[r2SCAN+rVV10//rev-vdW-DF2] H2 on the (110) surface of molybdenum precovered with 6.2 bromine atoms per nm², surface cell area 1.12 nm² (remark: the same calculation in rev-vdW-DF2 missed its lab check on clean surfaces; it may split as it lands): change in E_ads with respect to the pristine surface (positive = less strongly bound) = 0.09 eV
[RPBE//rev-vdW-DF2] H2O on acac-precovered Ru(10-15) (1.8 acac/nm²), 1.69 nm² cell, acac: acetylacetonate (remark: the same calculation in rev-vdW-DF2 missed its lab check on clean surfaces; the clean surface's cell may differ in width): change in E_ads with respect to the pristine surface (positive = less strongly bound) = -0.14 eV